Calculations on the reaction TaH(NH3)Cp2* → TaHCp2* + NH3* on N-terminated ε-TaN(10-11) with RPBE//rev-vdW-DF2 (remark: an adsorbate's ring lies on the surface, and has nearly left its metal; the barrier may be far too high, as the path may not begin at the reactant's lowest pose) yield a barrier height from the adsorbed reactant to the transition state of 0.55 eV.
With optB88-vdW//rev-vdW-DF2, we obtain for the dissociation of adsorbed Al(CH<sub>3</sub>)<sub>2</sub>Cl into adsorbed Al(CH<sub>3</sub>)Cl and CH<sub>3</sub> on the Al/Sc-terminated Al<sub>3</sub>Sc(111) surface bearing 2.5 acetylacetonate (acac) per nm² (2.03 nm² cell, acac: acetylacetonate) (remark: the same calculation in rev-vdW-DF2 missed its lab check on clean surfaces' barriers; the barrier may be too high, as the path starts above the reactants' lowest state) a barrier height from the adsorbed reactant to the transition state of 1.20 eV and an apparent activation energy relative to the gas-phase reactant of -0.28 eV.
Calculations on the reaction SiCl4* → SiCl3* + Cl* on Ni/Si-terminated NiSi(111) precovered with 1.9 acac per nm² (1.54 nm² cell, acac: acetylacetonate) with optB88-vdW//rev-vdW-DF2 (remark: the same calculation in rev-vdW-DF2 missed its lab check on clean surfaces' barriers; the barrier may be too low, as DFT didn't follow the whole path) yield a barrier height from the adsorbed reactant to the transition state of 0.82 eV and an apparent activation energy relative to the gas-phase reactant of 0.13 eV.
Calculations on the elementary step SiF<sub>2</sub>N(CH<sub>3</sub>)<sub>2</sub>* → SiFN(CH<sub>3</sub>)<sub>2</sub>* + F* at the Si/Ti-terminated (0001) surface of Ti<sub>5</sub>Si<sub>3</sub> with RPBE//rev-vdW-DF2 (remark: the program warned about an electronic state; the barrier may be too low, as DFT didn't follow the whole path) yield a barrier height from the adsorbed reactant to the transition state of 0.57 eV.
Calculations on Mo(CH<sub>2</sub>CHCHCH<sub>2</sub>)<sub>2</sub>* dissociation into Mo(CH<sub>2</sub>CHCHCH<sub>2</sub>)* and CH<sub>2</sub>CHCHCH<sub>2</sub>* on Mo(110) with r²SCAN+rVV10//rev-vdW-DF2 (remark: the same calculation in rev-vdW-DF2 missed its lab check; the barrier may be too low, as DFT didn't follow the whole path; the barrier may be far too high, as the path may not begin at the reactant's lowest pose) yield a barrier height from the adsorbed reactant to the transition state of 0.76 eV.
With rev-vdW-DF2, we obtain for SiH<sub>2</sub>Cl<sub>2</sub>* dissociation into SiH<sub>2</sub>Cl* and Cl* on Si-terminated NiSi<sub>2</sub>(111) with 15.6 preadsorbed Ni atoms per nm² (slab cell with a surface area of 1.15 nm²) (remark: this method missed its lab check on clean surfaces' barriers; an adsorbed state may be short-lived; it may split as it lands) a barrier height from the adsorbed reactant to the transition state of 0.22 eV.
With r²SCAN+rVV10//rev-vdW-DF2, we obtain for the reaction Co(iPr-dad)2* → Co(CH3CH(CH3)NCHCNCH(CH3)CH3)(iPr-dad)* + H* on Co/Si-terminated CoSi(100) precovered with 20.5 Co per nm² (1.56 nm² cell, iPr-dad: 1,4-diisopropyl-1,4-diazabutadiene) (remark: the same calculation in rev-vdW-DF2 missed its lab check on clean surfaces' barriers; the energy of spin polarization is rev-vdW-DF2's; the surface itself rearranges; DFT didn't follow the whole path; the slab's lower magnetic state isn't used; may be off by tenths of an eV, from the treatment of spin) a barrier height from the adsorbed reactant to the transition state of 0.41 eV.
With RPBE//rev-vdW-DF2, we obtain for the O-transfer step from adsorbed OCHCC(O)O to the Ir(100) surface, OCHCC(O)O* → CHCC(O)O* + O* (remark: the barrier may be too low, as DFT didn't follow the whole path) a barrier height from the adsorbed reactant to the transition state of 1.05 eV.
Calculations on the dissociation step *CHCCHCHCHC → *CHCCH + *CHCHC on the (100) facet of TiN terminated by both N and Ti with optB88-vdW//rev-vdW-DF2 (remark: the same calculation in rev-vdW-DF2 missed its lab check) yield a barrier height from the adsorbed reactant to the transition state of 1.50 eV.
With rev-vdW-DF2, we obtain for the reaction SiH3CH3* → CH3* + SiH3* on Si-terminated MnP-type RhSi(011) (axes b < a < c) precovered with 4.4 PF3 per nm² (slab cell with a surface area of 1.58 nm²) (remark: this method missed its lab check on clean surfaces' barriers; only an estimate, as no saddle converged) a barrier height from the adsorbed reactant to the transition state of 2.31 eV, a reverse barrier referenced to the products adsorbed separately of 2.60 eV and an apparent activation energy relative to the gas-phase reactant of 2.01 eV.
With RPBE//rev-vdW-DF2, we obtain for the reaction Rh(hfac)(CO)2* → Rh(CO)2* + hfac* on Rh(111) precovered with 5.7 NH per nm² (1.57 nm² cell, hfac: hexafluoroacetylacetonate) (remark: the barrier may be too high, as the path starts above the reactants' lowest state) a barrier height from the adsorbed reactant to the transition state of 3.01 eV, an apparent activation energy relative to the gas-phase reactant of 2.56 eV and a difference in gas-referenced transition-state energy between the covered and clean surfaces (covered − clean) of 2.08 eV.
With rev-vdW-DF2, we obtain for the reaction Ru(tmm)(CO)3* → Ru(tmm)(CO)2* + CO* on Al-terminated RuAl(100) precovered with 16.1 H per nm² (1.61 nm² cell, tmm: trimethylenemethane) (remark: this method missed its lab check on clean surfaces' barriers) a barrier height from the adsorbed reactant to the transition state of 0.30 eV, an apparent activation energy relative to the gas-phase reactant of -1.91 eV and a difference in gas-referenced transition-state energy between the covered and clean surfaces (covered − clean) of -0.74 eV.
With rev-vdW-DF2, we obtain for the reaction Al(CH3)2Cl* → Al(CH3)Cl* + CH3* on Al/Ni-terminated NiAl(110) precovered with 2.4 dmap per nm² (1.64 nm² cell, dmap: 1-dimethylamino-2-propoxide) (remark: this method missed its lab check on clean surfaces' barriers; the layer has a lower arrangement that the search missed; the barrier may be too high, as the path starts above the reactants' lowest state; the layer rearranges into a higher form than its reference, and a lower one may exist) a barrier height from the adsorbed reactant to the transition state of 0.33 eV.
With r²SCAN+rVV10//rev-vdW-DF2, we obtain for SiCl<sub>4</sub>* dissociation into SiCl<sub>3</sub>* and Cl* on Si-terminated Mo<sub>3</sub>Si(110) with 8.9 preadsorbed O atoms per nm² (slab cell with a surface area of 1.35 nm²) (remark: the same calculation in rev-vdW-DF2 missed its lab check on clean surfaces' barriers; the layer has a lower arrangement that the search missed; the layer rearranges into a higher form than its reference, and a lower one may exist) a barrier height from the adsorbed reactant to the transition state of 1.31 eV and an apparent activation energy relative to the gas-phase reactant of 0.80 eV.
Calculations on N<sub>2</sub>H<sub>4</sub>(a) → NH<sub>2</sub>NH(a) + H(a) on Ru(0001) precovered with 2.9 trimethylenemethane/nm² (1.02 nm² cell, tmm: trimethylenemethane) with r²SCAN+rVV10//rev-vdW-DF2 (remark: the same calculation in rev-vdW-DF2 missed its lab check on clean surfaces' barriers) yield a barrier height from the adsorbed reactant to the transition state of 0.77 eV, a reverse barrier referenced to the products adsorbed separately of 1.41 eV and a difference in gas-referenced transition-state energy between the covered and clean surfaces (covered − clean) of 0.85 eV.
With rev-vdW-DF2, we obtain for the reaction Cu(hfac)2* → Cu(CF3C(O)CC(CF3)O)(hfac)* + H* on Al-terminated θ-CuAl2(001) precovered with 1.6 CH3CH(CH2)CH3 per nm² (1.83 nm² cell, hfac: hexafluoroacetylacetonate) (remark: this method missed its lab check on clean surfaces' barriers; the surface itself rearranges; an adsorbed state may be short-lived; it may split as it lands; the layer has a lower arrangement that the search missed; the layer rearranges into a lower form than its reference) a barrier height from the adsorbed reactant to the transition state of 2.28 eV.
With RPBE//rev-vdW-DF2, we obtain for the decomposition of Co(CO)<sub>4</sub>* to Co(CO)<sub>3</sub>* + CO* on C<sub>2</sub>H<sub>5</sub>-covered Al/Co-terminated CoAl(110) at 3.3 C<sub>2</sub>H<sub>5</sub>/nm² (slab cell with a surface area of 0.91 nm²) (remark: it may split as it lands; the barrier may be too high, as the path starts above the reactants' lowest state) a barrier height from the adsorbed reactant to the transition state of 0.90 eV.
With RPBE//rev-vdW-DF2, we obtain for the Al(CH<sub>3</sub>O)I<sub>2</sub>* → Al(CH<sub>3</sub>O)I* + I* step on Al-terminated D0₂₃-ZrAl<sub>3</sub>(110) a barrier height from the adsorbed reactant to the transition state of 0.04 eV and an apparent activation energy relative to the gas-phase reactant of -1.90 eV.
Calculations on the dissociation step *Hf(NH<sub>2</sub>)I<sub>4</sub> → *HfI<sub>4</sub> + *NH<sub>2</sub> on the (100) facet of HfN terminated by both Hf and N with rev-vdW-DF2 (remark: this method missed its lab check) yield a barrier height from the adsorbed reactant to the transition state of 1.01 eV.
Calculations on the H-transfer step from adsorbed CH2C(O)CHCHCHC to the Pt(111) surface, CH2C(O)CHCHCHC* → CH2C(O)CCHCHC* + H* with RPBE//rev-vdW-DF2 yield a barrier height from the adsorbed reactant to the transition state of 0.38 eV.
With r²SCAN+rVV10//rev-vdW-DF2, we obtain for the reaction C2H2* → 2 CH* on Sc/Si-terminated ScSi(010) (axes c < a < b) (remark: the same calculation in rev-vdW-DF2 missed its lab check) a barrier height from the adsorbed reactant to the transition state of 1.36 eV and an apparent activation energy relative to the gas-phase reactant of -0.85 eV.
With optB88-vdW//rev-vdW-DF2, we obtain for the reaction Ni(CH2CHCH2)(Cp)* → Ni(CH2CHCH2)* + (Cp)* on Ni-terminated δ-Ni2Si(100) (axes b < a < c) precovered with 1.9 CH2CHCH2 per nm² (1.05 nm² cell) (remark: the same calculation in rev-vdW-DF2 missed its lab check on clean surfaces' barriers; the layer rearranges into a higher form than its reference, and a lower one may exist; an adsorbate's ring lies on the surface, and has nearly left its metal) a barrier height from the adsorbed reactant to the transition state of 0.18 eV.
Calculations on the reaction SiHN(CH3)2* → SiN(CH3)2* + H* on Mo/Si-terminated tetragonal MoSi2(110) with r²SCAN+rVV10//rev-vdW-DF2 (remark: the same calculation in rev-vdW-DF2 missed its lab check; the top lies below the separated reactants or products) yield a barrier height from the adsorbed reactant to the transition state of 0.14 eV.
With r²SCAN+rVV10//rev-vdW-DF2, we obtain for H transfer from adsorbed SiH<sub>3</sub>Cl to the surface, leaving adsorbed SiH<sub>2</sub>Cl, on Si-terminated C54-TiSi<sub>2</sub>(111) already bearing 1.7 C<sub>6</sub>H<sub>6</sub> per square nanometer (slab cell with a surface area of 1.82 nm²) (remark: the same calculation in rev-vdW-DF2 missed its lab check on clean surfaces' barriers; a pose with a barely broken bond is lower; an adsorbed state may be short-lived) a barrier height from the adsorbed reactant to the transition state of 0.06 eV.
With r²SCAN+rVV10//rev-vdW-DF2, we obtain for the reaction SiBrI2* → SiI2* + Br* on Si-terminated ZrSi2(021) (axes c < a < b) (remark: the same calculation in rev-vdW-DF2 missed its lab check) a barrier height from the adsorbed reactant to the transition state of 0.65 eV.
With RPBE//rev-vdW-DF2, we obtain for NH<sub>2</sub>NH* dissociation into NH<sub>2</sub>* and NH* on Ni(111) a barrier height from the adsorbed reactant to the transition state of 0.66 eV.
Calculations on the reaction AlH(CH3)2* → Al(CH3)2* + H* on Al-terminated Al3Ti(110) precovered with 3.6 CH3CH(CH3)O per nm² (1.4 nm² cell) with rev-vdW-DF2 (remark: this method missed its lab check on clean surfaces' barriers; the layer rearranges into a higher form than its reference, and a lower one may exist; an adsorbed state may be short-lived; the barrier may be too low, as DFT didn't follow the whole path) yield a barrier height from the adsorbed reactant to the transition state of 0.82 eV and a reverse barrier referenced to the products adsorbed separately of 1.61 eV.
With optB88-vdW//rev-vdW-DF2, we obtain for the reaction Si2H6* → SiH3SiH2* + H* on Si-terminated tetragonal WSi2(112) precovered with 6.4 Br per nm² (1.24 nm² cell) (remark: the same calculation in rev-vdW-DF2 missed its lab check on clean surfaces' barriers; the surface itself rearranges; the layer has a lower arrangement that the search missed; the saddle has no imaginary mode on a rigid slab; the saddle is mainly another motion than the bond's breaking) a barrier height from the adsorbed reactant to the transition state of 1.16 eV.
With rev-vdW-DF2, we obtain for CH<sub>3</sub>NH* → CH<sub>2</sub>NH* + H* on Si-terminated HfSi(210) (b < c < a) (remark: this method missed its lab check) a barrier height from the adsorbed reactant to the transition state of 0.90 eV.
Calculations on the reaction Ti(N(CH3)2)2Cl2* → Ti(N(CH3)2)2Cl* + Cl* on Al-terminated γ-TiAl(110) precovered with 6.6 H per nm² (slab cell with a surface area of 1.37 nm²) with optB88-vdW//rev-vdW-DF2 (remark: the same calculation in rev-vdW-DF2 missed its lab check on clean surfaces' barriers; the layer rearranges into a lower form than its reference; counts from the reactant's rearranged layer) yield a barrier height from the adsorbed reactant to the transition state of 0.54 eV.
Calculations on the reaction SiH2Cl2* → SiH2Cl* + Cl* on Si-terminated PtSi(011) (axes b < a < c) precovered with 3.8 CH2CHCH2 per nm² (slab cell with a surface area of 1.58 nm²) with rev-vdW-DF2 (remark: this method missed its lab check on clean surfaces' barriers; the barrier may be too high, as the path starts above the reactants' lowest state; the layer rearranges into a higher form than its reference, and a lower one may exist) yield a barrier height from the adsorbed reactant to the transition state of 1.13 eV, a reverse barrier referenced to the products adsorbed separately of 1.84 eV, an apparent activation energy relative to the gas-phase reactant of 0.71 eV and a difference in gas-referenced transition-state energy between the covered and clean surfaces (covered − clean) of 0.64 eV.
Calculations on MoOI<sub>2</sub>* → MoI<sub>2</sub>* + O* on the Si-terminated Mo<sub>5</sub>Si<sub>3</sub>(110) surface with optB88-vdW//rev-vdW-DF2 (remark: the same calculation in rev-vdW-DF2 missed its lab check; the saddle has no imaginary mode on a rigid slab) yield a barrier height from the adsorbed reactant to the transition state of 0.27 eV.